Ir₂V₂Y [I4/mmm]
functional: r²SCAN
largest local spin moment inside an integration sphere: 0.63 μ_B

Bi₂La₂Ca [P4/mbm]
functional: r2SCAN+rVV10
Ca 3d projected DOS at the Fermi level (states/eV per Ca atom): 0.19
La 5d projected DOS at the Fermi level (states/eV per La atom): 0.42
La 4f projected DOS at the Fermi level (states/eV per La atom): 0.044
Bi 6s projected DOS at the Fermi level (states/eV per Bi atom): 0.003
Bi 6p projected DOS at the Fermi level (states/eV per Bi atom): 0.045

MgNa₃K₃Cl₈ [R3̄m]
functional: r2SCAN+rVV10
EFG Vzz (K): -1.94 ×10²¹ V/m²
EFG asymmetry parameter η at the K site: 0.22
abs(CQ) for K: 2.83 MHz
highest zero-field quadrupole resonance frequency of the K nuclei: 1.43 MHz
EFG Vzz (Na): 0.39 ×10²¹ V/m²
EFG asymmetry parameter η at the Na site: 0.26

RuZnO₄ [P2/c]
functional: r²SCAN
θCW: -199 K